First-principles data

1. Al13Ca3Gd9N4O44Si7 (#5): PBEsol ΔSCF Stokes shift of Ce³⁺ 0.35 eV